compound  space group  case  functional  remark  result
ordered Mo0.5W0.5N2  #25  -  DFT-r2SCAN  -  volume 9.5 Å³/atom
SrBa2PbTeSe3  #6  -  vdW-DF3-opt1  -  m_e* 0.41 m_e
Si7C  #121  P = 7.5 GPa  DFT-r2SCAN  -  calculated smallest direct gap 0.497 eV
HfScSi  #46  -  DFT (LDA)  -  DOS within ~0.2 eV of E_F 1.168 states/eV per atom
BaLaSn2Ge2  #164  -  SCAN+rVV10  doubtful: it includes the strain energy of another functional's geometry  E_f -0.67 eV per atom
SrMgHfPt2  #22  -  DFT-PBEsol  -  calculated bandgap energy 0.00 eV
Y2PdGe  #38  -  DFT-HSE06  without LO-TO splitting  top zone-centre optical mode 193 cm⁻¹
ZrRu2Sn  #225  (001) plane strained biaxially by +0.5%  DFT-r2SCAN  -  lowest zone-centre optic mode frequency (negative when imaginary) 182.6 cm⁻¹
RbAsS2  #9  (010) plane strained biaxially by -1%  DFT-PBEsol  -  static dielectric constant ε_0 7.8
HfS  #109  (001) plane strained biaxially by -2%  DFT-HSE06  -  volume 16.6 Å³/atom
Ga2Al2AsSb3  #160  -  DFT-PBEsol  -  lowest zone-centre optic mode frequency (negative when imaginary) 37.93 cm⁻¹
Cd3Zn2SSe4  #160  -  LDA+U  -  volume 24.0 Å³/atom